compound; space group; system; method; remark; formation energy [eV]
tetragonal HfZr3VN5; I4mm; Vac(Zr)^× center (site 2 of 3), 50-atom supercell, elemental reference states; r²SCAN; not the ground state; 3.60
Bi2Sb2SeTe5; C2/m; neutral Sb vacancy, 40-atom cell, from the pure elements; r2SCAN+D3(BJ); doubtful: it includes the strain energy of another functional's geometry; 2.29